compound; case; method; remark; result
gaseous AlH2I; name: dihydridoiodoaluminium; ωB97M-V without VV10//ωB97X-D3(BJ); not checked against measurements; electronic contribution to the mean static polarizability 9.50 Å³
SiH* on Mo(110); -; rev-vdW-DF2; this method missed its lab check; ΔE_form (ref. SiH₄(g) and H₂(g)) -1.50 eV